When wurtzite aluminium nitride (P63mc, hexagonal) is calculated with DFT-PBEsol, the shortest N–Al distance around N (×3) is 1.89 angstrom, the k_stretch(N–Al) for the 3 nearest Al atoms is 8.8 eV/Å², the separation between nitrogen and its 4th closest neighboring aluminum atom is 1.90 angstrom and the N–Al stretching force constant for the 4th nearest Al atom is 7.9 eV/Å².

When a nitrogen dopant on an oxygen site in α-aluminum(III) oxide (R-3c, rhombohedral) (in the q = -1 charge state) is calculated with hybrid DFT (HSE06), the shortest N–Al distance around N (×2) is 1.81 angstrom, the k_stretch(N–Al) for the 2 nearest Al atoms is 13.7 eV/Å², the interatomic distance r(N–Al) to the 3rd through 4th closest Al atoms is 1.89 angstrom and the N–Al stretching force constant for the 3rd to 4th nearest Al atoms is 8.1 eV/Å².